DFT-r2SCAN predicts that Sc2CF2 (P-3m1) has an ε(0) of 23.4.
DFT-r2SCAN predicts that magnesium molybdate (MgMoO4) (Cmcm, orthorhombic) has an ε(0) of 6.9. Measurements on MgMoO4 (C2/m) find a static permittivity of 7.07 (ceramic, at microwave frequency).
r2SCAN+rVV10 gives ZnPbTe2 (P3m1, trigonal) an ε(0) of 19.8.
r2SCAN+rVV10 gives Pb2TlTe2Br (I4/mmm, tetragonal) an ε(0) of 114.8.
DFT-HSE06 predicts that CuNa2BN2 (I4/mmm, tetragonal) has an ε(0) of 7.8.
DFT-r2SCAN predicts that VRbB2O6 (Pna21, orthorhombic) has an ε(0) of 9.1.
DFT-r2SCAN predicts that epsilon-vanadyl phosphate (Cc, monoclinic) has an ε(0) of 12.2.
DFT-r2SCAN gives Pb2Cs2Si4O11 (C2, monoclinic) an ε(0) of 7.4.
DFT-r2SCAN gives LiIr(SO4)2 (C2/m) an ε(0) of 7.6.
DFT-r2SCAN gives calcium stannate (CaSnO3) (R3c, rhombohedral) an ε(0) of 14.5. In the lab, CaSnO3 (Pnma) shows a static permittivity of 14 (ceramic).
r2SCAN+D4 predicts that boron nitride (BN) (Amm2, orthorhombic) has an ε(0) of 6.1. In the lab, BN (phase not stated) shows a static permittivity of 4.2 (ceramic, at 60 Hz).
DFT-r2SCAN predicts that CdSrSbH (P3m1, trigonal) has an ε(0) of 19.3.
DFT-r2SCAN gives InZnGeN3 (P21, monoclinic) an ε(0) of 11.3.
r2SCAN+rVV10 gives Na3TaTe4 (I-43m) an ε(0) of 14.1.
r2SCAN+rVV10 predicts that K2TeSe4 (C2/m, monoclinic) has an ε(0) of 15.6.
DFT-r2SCAN predicts that HgRb2F4 (Fd-3m, cubic) has an ε(0) of 7.7.
r2SCAN+rVV10 predicts that KRbSe3 (Cmc21, orthorhombic) has an ε(0) of 7.8.
r2SCAN+rVV10 gives HfLiNSe (Pmmn, orthorhombic) an ε(0) of 21.1.
r2SCAN+rVV10 gives BaTlSe2 (I-42m, tetragonal) an ε(0) of 25.1.
DFT-r2SCAN gives CoBaNaH6 (P4/nmm, tetragonal) an ε(0) of 10.2.
r2SCAN+rVV10 gives AgC2O2 (C2/m, monoclinic) an ε(0) of 12.9.
r2SCAN+rVV10 gives PdSi3P4 (I-42m, tetragonal) an ε(0) of 20.0.
r2SCAN+rVV10 predicts that BiLiCl4 (I41/a, tetragonal) has an ε(0) of 38.3.
r2SCAN+rVV10 predicts that magnesium telluromolybdate (MgMoTeO6) (P21212, orthorhombic) has an ε(0) of 14.4.